Simulation summary

| formula | space group | theory | formation energy per atom [eV atom⁻¹] |
|---|---|---|---|
| MgCa3Sr12 | P4/mmm | DFT (r2SCAN) | 0.03 |
| Pt3MgLa2P4 | P-4m2 | DFT (r2SCAN) | -1.14 |
| Fe12Tm2P7 | P-6 | DFT (r2SCAN) | -0.57 |
| Al3Pd4La2 | Cmce | DFT (r2SCAN) | -0.87 |
| CH3EuO7S | P41 | r²SCAN+rVV10 | -1.68 |
| CaZn4 | I4/mmm | DFT (r2SCAN) | -0.25 |
| AlIn3La2 | Fmmm | DFT (r2SCAN) | -0.61 |
| SnAuNb4B2 | P-6m2 | DFT (r2SCAN) | -0.43 |
| Zr2RhAu6 | C2/m | DFT (r2SCAN) | -0.48 |
| Tl5YTe4 | C2/m | r²SCAN+rVV10 | -0.66 |
| Bi2O2S | I4/mmm | DFT (r2SCAN) | -1.04 |
| CdFr2Te2 | Ibam | r²SCAN+rVV10 | -1.04 |
| SnTlKF6 | P-31c | DFT (r2SCAN) | -2.70 |
| Mg2Pt2In | P4/mbm | DFT (r2SCAN) | -0.71 |
| Ga5Zn3Ca2 | P-4m2 | DFT (r2SCAN) | -0.39 |
| C16H12F2N2O2 | P-1 | r²SCAN+rVV10 | -0.22 |
| C6H6AgNO2 | P21/c | r²SCAN+rVV10 | -0.20 |
| La2BaSi6 | P6/mmm | DFT (r2SCAN) | -0.55 |
| Au8Ag4Ba | I4/mmm | DFT (r2SCAN) | -0.20 |
| Ag2Br2F | Pnma | DFT (r2SCAN) | -0.67 |
| Rh3In2Sn | P-3m1 | DFT (r2SCAN) | -0.45 |
| PaU2O6 | Immm | r²SCAN+U | -3.80 |
| C4O8N8Cl4 | P21/c | r²SCAN+rVV10 | 0.08 |
| Zn6NbSc | P4/mmm | DFT (r2SCAN) | -0.22 |
| RuY6Br10 | P-1 | r²SCAN+rVV10 | -1.79 |
| V2WSe4S2 | P3m1 | r²SCAN+rVV10 | -0.85 |
| Co2P3O10 | P-1 | r²SCAN+U | -2.07 |
| RbCuFeP2O8 | P21/c | r²SCAN+U | -2.18 |
| SbP5O14 | Pnma | DFT (r2SCAN) | -2.11 |
| Mg3Ni3MnO8 | R-3m | r²SCAN+U | -2.11 |
| UCeLi2S4 | P2/m | DFT (r2SCAN) | -1.89 |
| CeLiBr5 | C2/c | r²SCAN+rVV10 | -1.68 |